Calculated properties

Nb₂O₁₂PbSr₄Ti (P4/mmm, tetragonal) by revPBE (remark: doubtful: it includes the strain energy of another functional's geometry) → Sr₂NbTiO₆–Sr₂NbPbO₆ mixing energy (P4/mmm endmembers as reference) 5.284 meV per atom